* Si, substitutional aluminum next to substitutional tellurium, charge 0, spin 1/2, about C3v symmetry, nucleus: Si with 4 Si at 2.36 Å, 4.26 Å from the atom with the most spin, mean of 3 alike: HSE (remark: the cell is far too small for this state; rough, as it's sensitive to the k-mesh; the isotropic part lacks core polarization) isotropic ²⁹Si hyperfine coupling a -13.2 MHz, axial ²⁹Si hyperfine coupling b (A∥ = a + 2b) 0.10 MHz
* 3C-CSi (F-43m, No. 216), magnesium replacing silicon, 3C polytype, charge 0, spin 1, about C3v symmetry, nucleus: Si with 4 C at 1.84 to 1.89 Å, 1.84 Å from the atom with the most spin, mean of 3 alike: HSE (remark: the isotropic part lacks core polarization) isotropic ²⁹Si hyperfine coupling a 11.7 MHz, axial ²⁹Si hyperfine coupling b (A∥ = a + 2b) 0.21 MHz